First-principles data

crystal; symmetry; method; random-phase approximation (RPA) energy cost of separating out solid Cd [eV per Cd atom]
ordered CdSnSb1.5P0.5; C2; the RPA on a reaction (on r2SCAN's orbitals); 0.08